the reaction HCOOH* → HCO* + OH* on Rh(211) precovered with 1.7 (MeCp) per nm² (lateral cell area: 1.78 nm²) was studied in harmonic transition-state theory on optB88-vdW//rev-vdW-DF2 (remark: the same calculation in rev-vdW-DF2 missed its lab check on clean surfaces' barriers; the layer has a lower arrangement that the search missed), where its base-10 logarithm of the forward reaction rate constant in s⁻¹ at 200 °C equals 7.8, its base-10 logarithm of the forward reaction rate constant in s⁻¹ at 300 °C equals 8.8 and its base-10 logarithm of the forward reaction rate constant in s⁻¹ at 400 °C equals 9.4.